zincblende gallium arsenide, vanadium substitutional on gallium, charge 0, spin 1, about Td symmetry, nucleus: As with 3 Ga at 2.45 to 2.46 Å and 1 V at 2.47 Å, 2.47 Å from the atom with the most spin, mean of 4 alike by r²SCAN on HSE06 geometries (remark: the isotropic part lacks core polarization; in a test radical the isotropic part was over 25% off the all-electron value) -> A_iso(⁷⁵As) -47.0 MHz, b(⁷⁵As) (anisotropic hf term, A∥ = a + 2b) -8.15 MHz